DFT results

compound, symmetry, case, theory, remark, result
tetragonal Ta3B2, P4/mbm, -, r²SCAN with spin–orbit coupling, not checked against measurements, ballistic conductance per area (across the (001) plane) 0.609 ×10¹⁵ S/m²; ballistic conductance per area (across the (100) plane) 0.438 ×10¹⁵ S/m²; ballistic conductance per area (across the (110) plane) 0.429 ×10¹⁵ S/m²; ballistic conductance per area (across the (101) plane) 0.558 ×10¹⁵ S/m²; ballistic conductance per area (across the (111) plane) 0.528 ×10¹⁵ S/m²; ballistic conductance per area (mean over all planes) 0.484 ×10¹⁵ S/m²
orthorhombic YNiGe, Pnma, "r²SCAN geometry, b < a < c setting", r2SCAN, -, ballistic conductance per area (across the (001) plane) 0.375 ×10¹⁵ S/m²; ballistic conductance per area (across the (100) plane) 0.412 ×10¹⁵ S/m²; ballistic conductance per area (across the (010) plane) 0.590 ×10¹⁵ S/m²; ballistic conductance per area (across the (110) plane) 0.544 ×10¹⁵ S/m²; ballistic conductance per area (across the (101) plane) 0.400 ×10¹⁵ S/m²; ballistic conductance per area (across the (011) plane) 0.553 ×10¹⁵ S/m²
LaPdP, P63/mmc, r2SCAN structure, r²SCAN with spin–orbit coupling, -, ballistic conductance per area (across the (0001) plane) 0.0604 ×10¹⁵ S/m²; ballistic conductance per area (across the (10-10) plane) 0.128 ×10¹⁵ S/m²; ballistic conductance per area (across the (11-20) plane) 0.127 ×10¹⁵ S/m²; ballistic conductance per area (across the (10-11) plane) 0.120 ×10¹⁵ S/m²
LaPdSn, Pnma, "r2SCAN structure, axes b < a < c", r2SCAN, -, ballistic conductance per area (across the (111) plane) 0.400 ×10¹⁵ S/m²
hexagonal YRh3Si2, P6/mmm, geometry optimized at the r²SCAN level, r2SCAN, -, ballistic conductance per area (across the (0001) plane) 0.716 ×10¹⁵ S/m²; ballistic conductance per area (across the (10-10) plane) 0.252 ×10¹⁵ S/m²; ballistic conductance per area (across the (11-20) plane) 0.257 ×10¹⁵ S/m²; ballistic conductance per area (across the (10-11) plane) 0.596 ×10¹⁵ S/m²
orthorhombic Hf3Cu4Si4, Immm, "r²SCAN geometry, a < b < c setting", r2SCAN, -, ballistic conductance per area (across the (111) plane) 0.413 ×10¹⁵ S/m²
B2 RuGa, -, -, TASK, not checked against measurements, ballistic conductance per area (across the (001) plane) 1.23 ×10¹⁵ S/m²; ballistic conductance per area (across the (110) plane) 1.30 ×10¹⁵ S/m²; ballistic conductance per area (across the (111) plane) 1.30 ×10¹⁵ S/m²; ballistic conductance per area (mean over all planes) 1.28 ×10¹⁵ S/m²
orthorhombic TiPdSi, Pnma, "r²SCAN geometry, b < a < c setting", LAK, -, ballistic conductance per area (across the (001) plane) 0.0686 ×10¹⁵ S/m²; ballistic conductance per area (across the (100) plane) 0.0635 ×10¹⁵ S/m²; ballistic conductance per area (across the (010) plane) 0.0765 ×10¹⁵ S/m²; ballistic conductance per area (across the (110) plane) 0.0753 ×10¹⁵ S/m²; ballistic conductance per area (across the (101) plane) 0.0633 ×10¹⁵ S/m²; ballistic conductance per area (across the (011) plane) 0.0751 ×10¹⁵ S/m²
orthorhombic HfPtSi, Pnma, "r²SCAN geometry, b < a < c setting", LAK, "its Fermi surface is small, so slight doping could change this greatly", ballistic conductance per area (across the (111) plane) 0.0528 ×10¹⁵ S/m²
tetragonal CaAu2Si2, I4/mmm, geometry optimized at the r²SCAN level, r2SCAN, -, ballistic conductance per area (across the (001) plane) 0.549 ×10¹⁵ S/m²; ballistic conductance per area (across the (100) plane) 0.485 ×10¹⁵ S/m²; ballistic conductance per area (across the (110) plane) 0.473 ×10¹⁵ S/m²; ballistic conductance per area (across the (101) plane) 0.493 ×10¹⁵ S/m²; ballistic conductance per area (across the (111) plane) 0.476 ×10¹⁵ S/m²
LaZn2, Imma, "r2SCAN structure, axes a < c < b", r²SCAN with spin–orbit coupling, -, ballistic conductance per area (across the (001) plane) 0.468 ×10¹⁵ S/m²; ballistic conductance per area (across the (100) plane) 0.509 ×10¹⁵ S/m²; ballistic conductance per area (across the (010) plane) 0.520 ×10¹⁵ S/m²; ballistic conductance per area (across the (110) plane) 0.540 ×10¹⁵ S/m²; ballistic conductance per area (across the (101) plane) 0.501 ×10¹⁵ S/m²; ballistic conductance per area (across the (011) plane) 0.506 ×10¹⁵ S/m²
Pt5CdAs, P4/mmm, r2SCAN structure, HSE06, -, ballistic conductance per area (across the (001) plane) 0.402 ×10¹⁵ S/m²; ballistic conductance per area (across the (100) plane) 0.462 ×10¹⁵ S/m²; ballistic conductance per area (across the (110) plane) 0.464 ×10¹⁵ S/m²; ballistic conductance per area (across the (101) plane) 0.465 ×10¹⁵ S/m²; ballistic conductance per area (across the (111) plane) 0.470 ×10¹⁵ S/m²
TiAl3-type TaPd3, -, -, RPBE, not checked against measurements, ballistic conductance per area (across the (001) plane) 0.431 ×10¹⁵ S/m²; ballistic conductance per area (across the (100) plane) 0.496 ×10¹⁵ S/m²; ballistic conductance per area (across the (110) plane) 0.536 ×10¹⁵ S/m²; ballistic conductance per area (across the (101) plane) 0.481 ×10¹⁵ S/m²; ballistic conductance per area (across the (111) plane) 0.524 ×10¹⁵ S/m²; ballistic conductance per area (mean over all planes) 0.489 ×10¹⁵ S/m²
orthorhombic LuNiC2, Amm2, -, r2SCAN, not checked against measurements; the lattice has imaginary phonons at 295 K in one or more functionals, ballistic conductance per area (across the (111) plane) 0.432 ×10¹⁵ S/m²; ballistic conductance per area (mean over all planes) 0.356 ×10¹⁵ S/m²
CuSe, Cmcm, "r2SCAN structure, axes a < b < c", r²SCAN with spin–orbit coupling, -, ballistic conductance per area (across the (001) plane) 0.123 ×10¹⁵ S/m²; ballistic conductance per area (across the (100) plane) 0.398 ×10¹⁵ S/m²; ballistic conductance per area (across the (010) plane) 0.367 ×10¹⁵ S/m²; ballistic conductance per area (across the (110) plane) 0.383 ×10¹⁵ S/m²; ballistic conductance per area (across the (101) plane) 0.389 ×10¹⁵ S/m²; ballistic conductance per area (across the (011) plane) 0.342 ×10¹⁵ S/m²
rhombohedral HfNi3, R-3m, geometry optimized at the r²SCAN level, r2SCAN, -, ballistic conductance per area (across the (0001) plane) 0.254 ×10¹⁵ S/m²; ballistic conductance per area (across the (10-10) plane) 0.149 ×10¹⁵ S/m²; ballistic conductance per area (across the (11-20) plane) 0.146 ×10¹⁵ S/m²; ballistic conductance per area (across the (10-11) plane) 0.155 ×10¹⁵ S/m²